1. w-aluminium nitride, H–Y complex (H_i–Y_Al), charge 0, spin 1/2, about Cs symmetry, nucleus: Al with 4 N at 1.85 to 1.93 Å and 1 H at 2.00 Å, 2.0 Å from the atom with the most spin, mean of 2 alike: DD-PBE0 on HSE06 geometries (remark: this charge is never the stable one; the isotropic part lacks core polarization) isotropic hyperfine parameter a for ²⁷Al -9.48 MHz, axial part b of the aluminum-27 hyperfine interaction (A∥ = A_iso + 2b) 0.84 MHz
2. alpha-Al2O3 (space group R-3c), Mg on Al's site next to Zn on Al's site, charge 0, spin 1, about C1 symmetry, nucleus: Al with 6 O at 1.83 to 2.01 Å, 1.84 Å from the atom with the most spin: r2SCAN on HSE06 geometries (remark: the isotropic part lacks core polarization) isotropic hyperfine parameter a for ²⁷Al -10.8 MHz, axial part b of the aluminum-27 hyperfine interaction (A∥ = A_iso + 2b) 0.54 MHz